Calculated properties

According to optB88-vdW, NbTa₃C₄ (space group Fmm2) has a D(E) averaged from about 0.4 eV below to about 0.4 eV above E_F of 0.751 states/eV per atom.

According to HSE06, Bi₂SnZr₆ (space group P31m) has a D(E) averaged from about 0.4 eV below to about 0.4 eV above E_F of 0.433 states/eV per atom.

At the PBEsol+SOC level, Sc₂Y₃Sb₃ (space group P6₃/mcm) shows a D(E) averaged from about 0.4 eV below to about 0.4 eV above E_F of 0.852 states/eV per atom.

According to PBEsol, neutral antisite nickel on the palladium sublattice (NiPd) in NiPdCo₂ (space group P-6m2) (supercell of 36 atoms) has a D(E) averaged from about 0.4 eV below to about 0.4 eV above E_F of 1.152 states/eV per atom, a spin polarization near the Fermi level of -67.82 %, a net spin magnetic moment per cell of 40.69 Bohr magnetons and a maximum local spin moment of 1.813 Bohr magnetons.

At the SOGGA level, Se substituting for As (next to 1 Ca, 3 Y and 2 Zr) in CaY2ZrAs4 (space group P2/m) (1 in 16) shows a D(E) averaged from about 0.4 eV below to about 0.4 eV above E_F of 0.188 states/eV per atom.

At the LDA level, Mo₂Ti₂S₇Te (space group P3m1) shows a D(E) averaged from about 0.4 eV below to about 0.4 eV above E_F of 0.396 states/eV per atom, a spin polarization near the Fermi level of 5.84 % and a maximum local spin moment of 0.338 Bohr magnetons.

At the PBEsol level, a neutral Zn-on-Pt antisite (4-fold site) in Pt7ZnSi2 (space group I4/mmm) (30-atom cell) shows a D(E) averaged from about 0.4 eV below to about 0.4 eV above E_F of 0.418 states/eV per atom.

According to LDA, AgRhF₆ (space group R-3) has a D(E) averaged from about 0.4 eV below to about 0.4 eV above E_F of 0.726 states/eV per atom, a spin polarization near the Fermi level of -31.62 % and a maximum local spin moment of 0.881 Bohr magnetons.

According to PBEsol, carbon at the nitrogen position (CN) in AuNi₂CoN (space group P2/m) (on 1 of 6 sublattice sites) has a D(E) averaged from about 0.4 eV below to about 0.4 eV above E_F of 1.143 states/eV per atom, a spin polarization near the Fermi level of -39.41 %, a net spin magnetic moment per cell of 10.63 Bohr magnetons and a maximum local spin moment of 1.272 Bohr magnetons.

At the HSE06 level, titanium at the vanadium position (Ti(V)) (site 2 of 3) in AlV₅ (space group C2/m) (on 1 of 20 sublattice sites) shows a D(E) averaged from about 0.4 eV below to about 0.4 eV above E_F of 0.618 states/eV per atom.

At the r²SCAN level, hafnium at the molybdenum position (HfMo) in A15 IrMo₃ (Hf doping level: 8.33%) (remark: doubtful) shows a D(E) averaged from about 0.4 eV below to about 0.4 eV above E_F of 1.046 states/eV per atom.

At the optB86b-vdW level, lanthanum at the calcium position (LaCa) in Pd₄CaP₂ (space group P4₂/mnm) (La doping level: 12.5%) shows a D(E) averaged from about 0.4 eV below to about 0.4 eV above E_F of 0.534 states/eV per atom.